Calculated properties

We ran DFT (r2SCAN) on MnCo3B2 (Fmm2) and found that its V/N is 9 Å³ per atom.
We ran hybrid DFT (HSE06) on tetragonal InRh2Fe (#123) and found that its V/N is 15 Å³ per atom.
We ran r²SCAN+rVV10 on GeSbTe3 (R3m) (-1.6% uniaxial strain along [1-100]) and found that its V/N is 30 Å³ per atom.
When tetragonal Au4Sc (#87) is calculated with DFT (r2SCAN), the V/N is 18 Å³ per atom.